Computed values

formula	system	theory	remark	result
B-doped silica glass with B/Si = 4/15 (simulated as Si30B8O72)	one triplet O2 molecule, energetically preferred site in one glass model, centered 3.38 Å from the nearest atom of the unperturbed network, closest approach O–O at 3.15 Å, guest at rest	r2SCAN+rVV10	the glass is a bond-switching model; the search can miss sites where the gas takes an electron or reacts	molecular Bader charge -0.01 e; fraction of the free-molecule spin retained on the molecule 1; bond distance within the molecule 1.225 angstrom; maximum atomic displacement of the glass 0.06 angstrom; glass strain energy 0.00 eV
Si-rich hydrogenated amorphous silicon nitride (a-SiN:H, 13 at.% H, Si52N56H16 supercell)	one N2 molecule, guest stationary in the most stable position of one cell, its centre 2.36 Å from the nearest atom of the empty glass, nearest guest–host pair N–H at 2.46 Å	r2SCAN+rVV10	the glass is a bond-switching model; for the intact gas, which may also react with the glass	molecular Bader charge -0.04 e; bond distance within the molecule 1.113 angstrom; maximum atomic displacement of the glass 0.19 angstrom; glass strain energy 0.04 eV